We ran HSE06 on Na₂Rb₂SSe in P4mm and found that its calculated band gap is 2.21 eV.

We ran LDA on MgAuZn₂Se₄ in I4̄2m and found that its calculated band gap is 0.00 eV.

When CdSnAs₂ in P4̄m2 ((001)-plane biaxial strain: +2.4%) is calculated with mBEEF, the calculated band gap is 0.00 eV. In the lab, unstrained CdSnAs2 (chalcopyrite, I-42d) shows a band gap of 0.26 eV (298 K).

We ran sX-LDA on ZrSn2S5Se in P3m1 (+1.6% biaxial strain in the (0001) plane) and found that its calculated band gap is 1.32 eV.

We ran r2SCAN+rVV10 on Sn₃Se₄TeS in Cm (fixed Pt₃Se₄TeS cell) and found that its calculated band gap is 0.00 eV.

When In₂AlGaSe₄ in Cm is calculated with PBEsol, the calculated band gap is 0.36 eV.

When Sc₃N₂ in P3̄m1 ((0001) biaxial strain, ε∥ = +1.5%, ε⊥ = 0) is calculated with HSE06, the calculated band gap is 0.00 eV.

We ran PBEsol on Mg₂ZnCdTe₄ in Pm ((001)-plane biaxial strain: +1.2%) and found that its calculated band gap is 1.38 eV.